First-principles data

Crystal  System  Method  q_Bader(As) averaged over 4 atoms 2.4 Å from the defect center [e]  q_Bader(Ga) averaged over 12 atoms 4.0 Å from the defect center [e]
GaAs  zinc replacing gallium, net charge -1 e  DFT-r2SCAN  -0.68  0.66